First-principles data

Crystal & Case & Functional & Remark & Lowest eigenvalue of the elastic dipole tensor in charge state 0 (positive for lattice expansion) [eV] & Middle principal value of the elastic dipole tensor Pij at q = 0 (positive = expands the crystal) [eV] & Elastic dipole tensor, max. principal value (q = 0, > 0 for expansion) [eV] \\
\hline
theta-Al2O3 & hafnium atom occupying an aluminum lattice site (Hf_Al), energetically preferred configuration in each charge state & r2SCAN meta-GGA & the supercell may bias an open shell's anisotropy; not checked against measurements & 10.0 & 15.3 & 18.7 \\